Simulation summary

## nickel monosilicide (NiSi) (Pnma), W_i
PBEsol on r²SCAN geometries results
remark: not checked against measurements; it pushes an atom of Ni off its site
solution energy (against bulk W): 2.73 eV

## ruthenium (Ru) (P63/mmc), cleavage along a (0001) plane decorated with H interstitials, 3.95 H per nm² or 1 per 4 primitive cells of the plane, neutral cell, cut between atomic planes 2.13 Å apart
PBEsol on rescaled r²SCAN geometries results
change in the relaxed work of separation per H atom (its segregation energy from the crystal to the new surface, negative if it embrittles): -0.95 eV
relative change in the relaxed work of separation (from the pure crystal's): -9.9 %

## gaseous Cr(CO)2, name: dicarbonylchromium
ωB97X-D3(BJ) results
zero-point energy: 0.391 eV
lowest harmonic wavenumber: 49 cm-1
highest harmonic wavenumber: 2155 cm-1

## single Sb atom on freestanding 1H-MoSe2 monolayer with one Se vacancy in the top Se layer
r²SCAN+rVV10 results
remark: this method missed its lab check
binding energy (at its deepest site, against the free atom, positive if bound): 3.49 eV
energy relative to the free atom (at the transition state for passing through): 3.21 eV
energy relative to bulk Sb (at its deepest site): -0.70 eV
energy relative to bulk Sb (at the transition state for passing through): 6.00 eV
energy relative to an adatom on the pristine sheet (at its deepest site): -3.21 eV
energy relative to an adatom on the pristine sheet (at the transition state for passing through): 3.49 eV

## first intermediate in the aqueous cleavage of the Si-Ge bond of Si(GeH3)(OH)2-GeH3 (a cluster model of SiGe) by F⁻, 3 further explicit waters, etchant at 1 mol/L, associative path; at this point: adduct
B3LYP-D4/C-PCM results
Si-Ge distance (bond to the leaving group): 2.501 Å
Si-F distance (new bond): 1.789 Å
angle between the new bond and the bond to the leaving group: 177 degrees

## Rh single atom on defective free-standing 1H-MoSe2 monolayer with one missing Mo atom
RPBE on r²SCAN+rVV10 geometries results
remark: not checked against measurements; a trap on the path costs more to leave; leaving the opening costs more
barrier to pass through the sheet from where it lands: 0.33 eV

## the reaction CCHCHCC(C)O* → CCHCHC* + CCO* on Ir(111)
RPBE//rev-vdW-DF2 results
activation barrier from the adsorbed reactant: 0.82 eV

## In2O3 (Ia-3) at a substitutional Nb doping level of 1.9×10²¹/cm³ (6.25% of In positions), periodic array of neutral dopants, site beside 6 O, at the undoped r2SCAN lattice, site symmetry 2, no spin-orbit coupling
r²SCAN results
remark: the same calculation in HSE06 missed its lab check; another form is close in energy, and other methods may prefer it
calculated change in the band gap on doping (between the host-like band edges): 0.216 eV

## transition state for the gas-phase abstraction reaction Zn(CH3)2 + H → Zn(CH2)(CH3) + H2, doublet path
ωB97X-D3(BJ) results
magnitude of the imaginary frequency: 1384 cm-1
total Hirshfeld charge on the first reactant's atoms: 0.04 e
net spin population on the first reactant's atoms: 0.59

## pristine AlN(10-10) after adsorption of 4.3 HBr/nm², removal of one surface atom as NH3(g), 0.93 nm² cell
rev-vdW-DF2//r²SCAN+rVV10 results
remark: not checked against measurements; an upper bound
removal energy (at the easiest site found, with any ligands taken from the surface): 5.70 eV

## magnesium oxide (MgO) (Fm-3m), Fe_Mg, in its lowest form at each charge
HSE06 results
remark: not checked against measurements
relaxation volume (charge 0): 1.9 Å³

## two-atom system of uncharged Li and Cu in free space, lowest electronic state found, the interaction energy over the bare nuclei's repulsion
scalar-relativistic r²SCAN results
remark: not checked against measurements
screening function (0.7 Å apart): 0.0357
screening function (0.8 Å apart): 0.0240
screening function (0.9 Å apart): 0.0161
screening function (1 Å apart): 0.0109
screening function (1.1 Å apart): 0.00735
screening function (1.2 Å apart): 0.00487

## Ruddlesden-Popper Sr3Ti2O7 with 1 Al for Ti and 1 Nb for Ti in 2 formula units, lowest arrangement found, stress-free, space group Amm2, the ideal Ruddlesden-Popper cell's axes a ≤ b
PBEsol results
remark: not checked against measurements
lattice constant a: 3.877 Å
lattice constant b: 3.877 Å
lattice constant c: 20.293 Å
volume per formula unit: 152.54 Å³
mean bond angle at the anions that join octahedra: 178.5 degrees

## amorphous InGaZnO4 bearing 6.9 OH groups per square nanometer, N atom (bonded to 2 C and Si, and to Ga of the surface) of intact adsorbed SiH3(NMe2), coverage 0.86 per nm²
r²SCAN ΔSCF on r²SCAN+rVV10 geometries results
remark: not checked against measurements; one small patch, and a learned potential made the glass; the surface is metastable, as it has a lower form; partly dissociated, with a bond stretched by over 18%
core-level N 1s binding-energy shift (relative to N bonded to 2 C and Si in gaseous SiH3(NMe2)): -0.72 eV
initial-state part of the N 1s shift (relative to N bonded to 2 C and Si in gaseous SiH3(NMe2)): 0.78 eV
final-state (screening) part of the N 1s shift (relative to N bonded to 2 C and Si in gaseous SiH3(NMe2)): -1.50 eV

## gaseous GeHMeCl, name: chlorohydrido(methyl)germanium
ωB97M-V without VV10//ωB97X-D3(BJ) results
remark: not checked against measurements
mean static electronic polarizability: 9.20 Å³

## SbF4⁺ formation from gas-phase SbF5 (e⁻ + SbF5 → SbF4⁺ + F + 2e⁻)
B2GP-PLYP-D3(BJ)//ωB97X-D3(BJ) results
remark: not checked against measurements
thermochemical threshold energy at 0 K: 14.07 eV

## FeF(H2O)5²⁺ (aq), octahedral, sextet
B3LYP-D4/C-PCM with no outer waters results
highest harmonic wavenumber: 3798 cm-1

## F/Si(100), coverage 3.4 F nm⁻², adsorbed on the clean p(2×2) buckled-dimer reconstruction, reaction 1/2 F2(g) → F(surface), 1.18 nm² cell
RPBE//r²SCAN+rVV10 results
remark: r2SCAN+rVV10 missed its lab check on metals
mean reaction energy (from zero up to this coverage): -4.38 eV
mean reaction energy (from 1.7 per nm² up to this coverage): -4.39 eV

## SiHI adsorbed on Co/Si-terminated CoSi2(110)
optB88-vdW//rev-vdW-DF2 results
remark: the same calculation in rev-vdW-DF2 missed its lab check
formation energy (against SiH4(g), HI(g) and H2(g)): -1.60 eV

## α-quartz silica (P3221), N_i, charge 0, spin 1/2, about C1 symmetry
HSE06 results
net spin on all the N atoms: 0.36 electrons
net spin on all the O atoms: 0.62 electrons
net spin on all the Si atoms: 0.02 electrons

## hydroxylated monoclinic HfO2(-111) with 2.3×10¹⁴ cm⁻² terminal and 2.3×10¹⁴ cm⁻² bridging OH groups, reaction O-Hf(MeCp)2(OMe)* + H2O → O-Hf(MeCp)2(OH)* + MeOH (co-reactant's ligand exchange; following O-H* + Hf(MeCp)2Me(OMe) → O-Hf(MeCp)2(OMe)* + CH4; the grafted Hf is bonded to one O of the surface), 1.31 nm² cell
r²SCAN+rVV10 results
Bader charge of the reacting H atom at the transition state: 0.65 e

## two-atom system of uncharged Ba and Ir in free space, lowest electronic state found, classical scattering by the repulsive part of the potential, by centre-of-mass energy
scalar-relativistic ωB97M-V results
remark: not checked against measurements
momentum-transfer cross section (at 100 eV): 5.54 Å²
momentum-transfer cross section (at 300 eV): 3.79 Å²
momentum-transfer cross section (at 1000 eV): 2.25 Å²
momentum-transfer cross section (at 3000 eV): 1.27 Å²

## free-standing HfO2 slab (parent phase: monoclinic P21/c, orientation: (-111), cation layers: 6), 2×1 cell, bare, doped with 2 Al for Hf and 1 O vacancy per 87 Å² cell, dopants in the second cation layer
LDA on r²SCAN+rVV10 geometries results
remark: the same calculation in r2SCAN+rVV10 missed its lab check
segregation energy from the film's middle (negative if favorable): -0.256 eV per Al

## free-electron attachment to vapor-phase InCl(NH3) releasing one chlorine atom and leaving In(NH3)⁻ as a loosely bound adduct of its fragments
B2GP-PLYP-D3(BJ)//ωB97X-D3(BJ) results
remark: not checked against measurements
thermochemical threshold energy at 0 K: 4.46 eV

## Mg_4 cluster on the bare TiN(111) surface with Ti as the outermost layer, lowest flat-lying form
PBEsol results
remark: the slab's magnetism may be an artefact
shortest Mg-Mg distance within the cluster: 3.16 Å
shortest distance to a surface Ti atom: 2.83 Å
net Hirshfeld spin moment on the cluster: 0.0 μB
adhesion energy against the free cluster frozen in this shape (positive if bound): 7.85 eV

## pseudomorphic Mo overlayer on clean MgO(100)
PBEsol results
remark: the same calculation in r2SCAN+rVV10 missed its lab check on wetting
energy per atom to add monolayer 1 from the unstrained bulk metal (negative if it wets): 3.09 eV
energy per atom to add monolayer 2 from the unstrained bulk metal: -0.26 eV
energy per atom to add monolayer 3 from the unstrained bulk metal: 0.34 eV
change in surface energy from the first monolayer, against the bulk metal: 5.62 J/m²
binding energy per atom of the first monolayer against free atoms (positive if bound): 4.03 eV

## gas-phase reaction Zr(OtBu)4 → Zr(OtBu)3 + OtBu
ωB97M(2)//PBE0-D3(BJ) results
remark: not checked against measurements
bond dissociation enthalpy at 298 K: 486.0 kJ/mol

## two-atom system of uncharged Cr and Ir in free space, lowest electronic state found, relative to the separate atoms
scalar-relativistic ωB97M-V results
remark: not checked against measurements
interaction energy (0.7 Å apart): 701.8 eV
interaction energy (0.8 Å apart): 395.7 eV
interaction energy (0.9 Å apart): 229.8 eV

## theta-Al2O3 (C2/m), F on O's site next to a vacancy of Al, in its lowest form at each charge
DD-r²SCAN results
remark: not checked against measurements
lowest principal value of the elastic dipole (positive if it expands the crystal) (charge -2, Fermi level at the valence band top): -21.9 eV
middle principal value of the elastic dipole (positive if it expands the crystal) (charge -2, Fermi level at the valence band top): 1.7 eV
highest principal value of the elastic dipole (positive if it expands the crystal) (charge -2, Fermi level at the valence band top): 8.9 eV

## LiPdH (P4/mmm), r2SCAN structure
PBEsol results
ballistic conductance per area (across the (001) plane): 0.479 ×10¹⁵ S/m²
ballistic conductance per area (across the (100) plane): 0.540 ×10¹⁵ S/m²
ballistic conductance per area (across the (110) plane): 0.463 ×10¹⁵ S/m²
ballistic conductance per area (across the (101) plane): 0.536 ×10¹⁵ S/m²
ballistic conductance per area (across the (111) plane): 0.491 ×10¹⁵ S/m²

## Lu3Ir (Pnma), r2SCAN structure, axes c < a < b
LAK results
ballistic conductance per area (across the (001) plane): 0.271 ×10¹⁵ S/m²
ballistic conductance per area (across the (100) plane): 0.247 ×10¹⁵ S/m²
ballistic conductance per area (across the (010) plane): 0.282 ×10¹⁵ S/m²
ballistic conductance per area (across the (110) plane): 0.264 ×10¹⁵ S/m²
ballistic conductance per area (across the (101) plane): 0.257 ×10¹⁵ S/m²
ballistic conductance per area (across the (011) plane): 0.279 ×10¹⁵ S/m²

## 4H-SiC (P63mc), Cl migration by the interstitial mechanism, path: the lowest for long-range travel within one plane, charge -1
r²SCAN results
remark: a rival form or path lies close; not checked against measurements
migration volume (positive if pressure raises the barrier): 1.3 Å³
slope of the migration barrier with tensile biaxial strain in the (001) plane: 3 meV/%
slope of the migration barrier with tensile strain under uniaxial stress along [100] (minimum over orientations): -10 meV/%
slope of the migration barrier with tensile strain under uniaxial stress along [100] (maximum over orientations): 24 meV/%